Simulation summary

gaseous As(OMe)2⁺, singlet, cation of: dimethoxoarsenic
functional: ωB97X-D3(BJ)
zero-point vibrational energy: 2.323 eV

a-HfO₂ (6.7 OH/nm²), reaction O-H* + HfCp(NMe2)3 → O-Hf(C5H5)(NMe2)2* + HNMe2 (HfCp(NMe2)3 = (cyclopentadienyl)tris(dimethylamido)hafnium) at a full inhibitor layer of methanethiol (bound by MeSH + OH* → CH3S* + H2O; 3.3 per nm²), less one molecule per cell,, cell footprint 1.19 nm², gas pressure set to 10 Pa
functional: transition-state theory on ωB97M-V//r2SCAN+rVV10
remark: not checked against measurements; a spectator ligand has slipped on or left its metal; one patch of a glass that a learned potential made; with estimated vibrations
log10(net TOF / s⁻¹) at 150 °C, without competing reactions: 4.1
log10(net TOF / s⁻¹) at 250 °C, without competing reactions: 3.8
log10(net TOF / s⁻¹) at 350 °C, without competing reactions: 2.6

α-cristobalite SiO₂(101) with 4.9 NH₂/nm², reaction N-H* + HfCl4 → N-HfCl3* + HCl (first ligand exchange), periodic surface cell, 1.63 nm²
functional: HSE06-D3(BJ)//r2SCAN+rVV10
remark: not checked against measurements; the surface is metastable, as it has a lower form
pre-reaction adsorption energy, negative when bound: -1.81 eV
reaction energy ΔE, separated reactants → separated products: -0.38 eV
energy of reaction from isolated reactants to adsorbed products, before any product desorbs: -0.70 eV
E_des of the gaseous product: 0.32 eV

H interstitial near the amorphous Al₂O₃/amorphous In₃GaZn₂O₈ interface, depth of 0.5 Å in amorphous In₃GaZn₂O₈ from interface 1, 1 O neighbor(s) in charge state +1, 1 Ga and 1 Zn neighbor(s) in charge state -1
functional: DFT (r2SCAN)
remark: one site in one model; one charge is only metastable; the same calculation in HSE06 missed its lab check
thermodynamic charge-state transition energy (+1/0) measured from the valence band top of amorphous In₃GaZn₂O₈: 4.67 eV
thermodynamic charge-state transition energy (+1/-1) measured from the valence band top of amorphous In₃GaZn₂O₈: 2.94 eV
thermodynamic charge-state transition energy (0/-1) measured from the valence band top of amorphous In₃GaZn₂O₈: 1.20 eV

Si(001)-(2×1):H surface, apart from the reacting sites, reaction NH3(g) → NH2* + H* (dissociative adsorption) at the two atoms of one dimer (bare Ge and bare Ge), periodic surface cell, 2.36 nm²
functional: r2SCAN+rVV10
d(N–Ge) at the TS (bond formed): 1.96 Å
d(H–Ge) at the TS (bond formed): 1.76 Å
d(N–H) at the TS (bond cleaved): 1.52 Å
lower bound on the imaginary frequency of the transition state: 1236 cm⁻¹

a-In₂O₃, In atom (bonded to 6 O; 2.82 Å from the defect) at interstitial H (charge -1; as a hydroxyl; nearest metals In at 2.7 Å, In at 2.8 Å, In at 2.9 Å, In at 3.0 Å and In at 3.1 Å)
functional: HSE06 on r2SCAN geometries
remark: such values missed their lab check, which had only other elements; a learned potential made the glass; it may ionize in a larger cell; metals trap two of the electrons, and in HSE06 such forms are almost never as stable as charge +1
C_Q(¹¹⁵In): -306 MHz

amorphous indium gallium zinc oxide with an atomic ratio of In:Ga:Zn = 1:1:2, O atom (bonded to 2 In and 1 Ga at 1.89 to 2.11 Å), sample 3, generated by quenching, no defect introduced
functional: r2SCAN with semicore states
remark: such values missed their lab check; a learned potential made the glass
oxygen-17 quadrupolar coupling C_Q: 5.53 MHz

Y₂Ni₂In [#65], r²SCAN geometry, c < a < b setting
functional: LAK
ρ₀λ product along a (constant mean free path approximation): 10.2 ×10⁻¹⁶ Ω m²
product of bulk resistivity and electron mean free path for current along b, with constant mean free path: 33.5 ×10⁻¹⁶ Ω m²
c-axis ρ₀λ figure of merit in the constant-mean-free-path approximation: 12.4 ×10⁻¹⁶ Ω m²
ratio λ/⟨σ⟩ of mean free path to direction-averaged conductivity (constant λ): 14.4 ×10⁻¹⁶ Ω m²

OSG network (SiCOH) of composition Si₃₀C₁₀O₅₅H₃₀ with a third as many CH3 groups as silicon atoms, reaction Si-O + H2O → Si-OH + H-O of one molecule with one Si-O bond, product structure, for one Si–O bond (1.64 Å, Si–O–Si angle 124°) chosen for a low-lying TS, with 3 O and 1 C around the attacked Si and 2 Si around the leaving O
functional: r2SCAN+rVV10
remark: the glass is a bond-switching model
Si–O distance (attacked atom to leaving atom): 3.30 Å
separation between the Si under attack and the incoming molecule's O: 1.64 Å
distance between the attacking molecule's oxygen and the transferring hydrogen: 1.75 Å
interatomic distance between the departing O and the migrating H: 0.98 Å

BaGa₂H₂ [#164], cell and coordinates from the r²SCAN meta-GGA
functional: r2SCAN + Boltzmann transport with a constant mean free path
remark: this method missed its lab check; its Fermi surface is small, so slight doping could change this greatly; the mean Hall coefficient's sign depends on the scattering that is assumed; the bands' parts of the mean Hall coefficient nearly cancel, so unequal scattering could change even its sign
weak-field ordinary Hall coefficient at 295 K with the magnetic field along the a axis: -133 ×10⁻¹⁰ m³/C
normal Hall coefficient at 295 K in a weak magnetic field parallel to c (negative for n-type conduction): 84.3 ×10⁻¹⁰ m³/C
ordinary ⟨RH⟩ (295 K, B → 0, orientation average): -60.7 ×10⁻¹⁰ m³/C

Ir2P [Fm-3m], r2SCAN structure
functional: DFT (r2SCAN)
remark: the lattice has imaginary phonons at 295 K in one or more functionals
specific Sharvin conductance, (001) plane: 0.794 ×10¹⁵ S/m²
specific Sharvin conductance, (110) plane: 0.819 ×10¹⁵ S/m²
specific Sharvin conductance, (111) plane: 0.840 ×10¹⁵ S/m²

gaseous Mo(PH3), name: (phosphine)molybdenum
functional: PBE0-D3(BJ)//ωB97X-D3(BJ)
remark: not checked against measurements; the ion is at best metastable
vertical detachment energy (VDE) of the anion: 0.24 eV

bis(N,N'-diisopropylacetamidinato)manganese adsorbed on hydroxylated α-Al2O3(0001), with 15.3 bridging OH per nm², molecularly adsorbed at 0.73 per nm²
functional: r2SCAN+rVV10
shortest nonbonded H···H distance between adsorbate and surface: 1.90 Å
largest change in Mn-N bond length on adsorption: 0.033 Å

amorphous indium gallium zinc oxide with an atomic ratio of In:Ga:Zn = 1:4:1, O atom (bonded to 1 In and 2 Ga; 3.11 Å from the defect) at interstitial H (charge -1; as a hydroxyl; nearest metals Ga at 2.4 Å, Ga at 2.4 Å, Ga at 2.4 Å, Ga at 2.5 Å and Ga at 2.8 Å)
functional: DFT (r2SCAN)
remark: such values missed their lab check; a learned potential made the glass; it may ionize in a larger cell; metals trap two of the electrons, and in HSE06 such forms are almost never as stable as charge +1
oxygen-17 quadrupolar coupling C_Q: 5.35 MHz
ηQ: 0.26

gaseous OsF⁺, cation of: osmium monofluoride
functional: ωB97M-V//ωB97X-D3(BJ)
ground state multiplicity M: 5

amorphous In-Zn-O with In:Zn = 1:3, O atom (bonded to 4 In; 3.60 Å from the defect) at interstitial H (charge -1; as a hydroxyl; nearest metals Zn at 2.6 Å, In at 2.7 Å, In at 2.8 Å, Zn at 2.9 Å and Zn at 2.9 Å)
functional: DFT (r2SCAN)
remark: not checked against measurements; a learned potential made the glass; it may ionize in a larger cell; metals trap two of the electrons, and in HSE06 such forms are almost never as stable as charge +1; without the cell's charged background, about 0.2 eV higher per unit of positive charge; with the core hole its sign may differ
initial-state O 1s core-level binding energy shift relative to the O average in the defect-free film: 0.12 eV
O 1s binding energy shift without final-state effects, relative to the same atom in the absence of the defect: 0.09 eV

amorphous InGaZnO4 (cooled at 3 K/ps), O atom (bonded to 1 In, 1 Ga and 1 Zn; 2.69 Å from the defect) at interstitial H (charge -1; as H on metal; nearest metals Ga at 1.6 Å, Zn at 1.8 Å, Zn at 2.5 Å, Ga at 2.6 Å and Zn at 2.7 Å)
functional: HSE06 on r2SCAN geometries
remark: such values missed their lab check; a learned potential made the glass; usually not the lowest form at this charge
oxygen-17 quadrupolar coupling C_Q: 4.61 MHz

aqueous conversion of [GaCl(H2O)5]²⁺ (octahedral, singlet) to [GaCl(H2O)4]²⁺ (trigonal bipyramidal, singlet), equation balanced using liquid H2O
functional: PBE0-D3(BJ)/SMD//B3LYP-D4 with no outer waters
remark: not checked against measurements
ΔG° at 25 °C: 24.0 kJ/mol

Hf(NEtMe)4 adsorbed on bare C54-TiSi2(001), molecularly adsorbed at 0.64 per nm²
functional: rev-vdW-DF2
remark: not checked against measurements; the thin slab distorts; the surface is metastable, as it has a lower form
adsorption energy E_ads (negative = exothermic): -2.75 eV

A-type La₂O₃, vacancy on the O sublattice (VO), at the O site with 6 La neighbors (average distance 2.73 Å), spin moment 0 μB in the 0 charge state and 1 μB in the -1 charge state
functional: hybrid DFT (HSE06)
remark: one charge is never the lowest (negative U); such energies were too low in their lab check
vertical defect-to-conduction-band transition energy, initial charge -1: 1.18 eV

an isolated pair of neutral Te and Pt atoms, lowest electronic state found, relative to the separate atoms
functional: scalar-relativistic ωB97M-V
remark: not checked against measurements
interaction energy ΔE_int at 0.4 Å: 8699.6 eV
interaction energy ΔE_int at 0.45 Å: 6058.7 eV
interaction energy ΔE_int at 0.5 Å: 4371.0 eV
interaction energy ΔE_int at 0.6 Å: 2443.0 eV
interaction energy ΔE_int at 0.7 Å: 1410.2 eV
interaction energy ΔE_int at 0.8 Å: 836.9 eV

single H trapped at an O vacancy in amorphous Ga–Zn–O with an Ga:Zn cation ratio of 2:1, EF = CBM, chemical-potential references ½O₂, ½H₂
functional: hybrid DFT (HSE06)
remark: a learned potential made the glass; not checked against measurements; some of its traps are shallow in r2SCAN, and may ionise in a larger cell
std. dev. of formation energy over sites, q = -1: 0.46 eV

RuAl [Pm-3m], Nb on Al's site at the top of the slip by [001] on (110)
functional: DFT (r2SCAN)
remark: not checked against measurements; the reference site may not be converged; this method probably overstates the magnetism; the straight path's top, though a path that relaxes sideways is lower
ΔE_seg (site adjacent to the fault plane, nearest position, negative = segregation favored): 0.853 eV
segregation energy at the lowest-energy site near the fault (negative = bound): -0.008 eV

Si, Ta interstitial (Taᵢ), charge +1, spin 1, about C3v symmetry, nucleus: Si with 4 Si at 2.34 to 2.46 Å and 1 Ta at 2.81 Å, 2.81 Å from the atom with the most spin, mean of 3 alike
functional: hybrid DFT (HSE06)
remark: the ground state is unsure; sensitive to the k-mesh; the isotropic part lacks core polarization
smallest-magnitude principal value of the ²⁹Si hyperfine tensor: -3.20 MHz
median-magnitude eigenvalue of A(²⁹Si): 3.45 MHz
silicon-29 hyperfine interaction along the principal axis of strongest coupling: 4.53 MHz

a free-standing (110) film of 5 cation layers cut from polar orthorhombic (Pca21) ZrO2, polar axis c, bare
functional: one-shot HSE06 on r2SCAN+rVV10 orbitals and geometries
remark: not checked against measurements; the k-mesh can miss a band edge
IP (surface with the higher vacuum level): 6.27 eV
ionisation energy I measured to the lower of the slab's two vacuum levels: 6.14 eV
electron affinity Eea of the termination with the higher vacuum energy: 1.51 eV
electron affinity relative to the lower of the film's two vacuum levels: 1.39 eV
calculated bandgap energy (counting any surface states): 4.75 eV

intermediate in the aqueous cleavage of the Si-O bond of Si(NH2)(OH)2-OSiH3 (a cluster model of silicon oxynitride) by HF with H3O⁺, 3 further explicit waters, etchant at 1 mol/L, its parts already together, associative path; at this point: adduct
functional: B3LYP-D4/C-PCM
Si(central)–O(leaving) bond length: 1.654 Å
interatomic distance between Si and F in the new bond: 1.707 Å
angle between the newly formed bond and the leaving-group bond: 94 degrees

NO/Co(0001)
functional: detailed balance with unit sticking on optB88-vdW//rev-vdW-DF2
remark: the same calculation in rev-vdW-DF2 missed its lab check on binding energies
log10(k_des/s⁻¹) at 200 °C: -10.5
log10(k_des/s⁻¹) at 300 °C: -5.8
log10(k_des/s⁻¹) at 400 °C: -2.5

gas-phase reaction Mn(MeCp)(CO)3 + NH3 → Mn(NH2)(CO)3 + MeCpH
functional: CCSD(T)//PBE0-D3(BJ)
remark: not checked against measurements; the saddle lies below the separated products; the barrier from the reactants' complex may be much higher
one-step activation enthalpy at 298 K relative to the separated reactants: 241.8 kJ/mol

Ca-Ta co-doped wurtzite GaN with 4.17% Ca and 2.08% Ta on the cation sites, no applied stress, one SQS realization with cell contents Ga₄₅Ca₂TaN₄₈, uniformly poled (one domain)
functional: DFT (r2SCAN)
remark: the same calculation in r2SCAN+rVV10 missed its lab check
piezo coefficient d33: 3.2 pm/V
piezo coefficient d31: -1.6 pm/V
piezo coefficient d15: -3.2 pm/V
film piezoelectric modulus d33,f under substrate clamping, along c: 2.27 pm/V

amorphous indium gallium zinc oxide with an atomic ratio of In:Ga:Zn = 5:1:6, In atom (bonded to 5 O at 2.04 to 2.27 Å), sample 1, generated by quenching, no defect introduced
functional: r2SCAN with semicore states
remark: such values missed their lab check, which had only other elements; a learned potential made the glass
C_Q(¹¹⁵In): -122 MHz

bare CoSi2(111), ending in a Si-Co-Si trilayer, surface Si atom (bonded to 3 Co and 2 Si, and to N and Sn of the adsorbate; 0.1 Å above the adsorbate-free surface's top heavy atom) beside intact adsorbed Sn(NMe2)4, coverage 0.91 per nm²
functional: PBEsol ΔSCF on r2SCAN+rVV10 geometries
remark: its lab check passed, but had no case like this; partly dissociated, with a bond stretched by over 18%; at best metastable, as a reacted form is lower
binding energy Eb of the silicon 2p3/2 level with respect to the Fermi energy after calibration to one experimental line: 99.68 eV
binding energy offset of the silicon 2p3/2 photoemission peak from the substrate's own peak: 0.10 eV

N vacancy near the interface of a Si₃N₄ layer on the polar faces of GaN, 5.3 Å into amorphous Si₃N₄ from interface 2 (N face, (0001̄), of GaN), site bonded to 3 Si
functional: hybrid DFT (HSE06)
remark: one site in one model
M_tot (spin) for charge state +3: 0.00 μB
shortest Si-Si distance across the vacancy in charge state +3: 3.51 Å